{"compound": "Zr2AlN3", "space_group": "Immm", "method": "PBEsol", "lowest zone-centre optic mode frequency (negative when imaginary) [1/cm]": 150.1}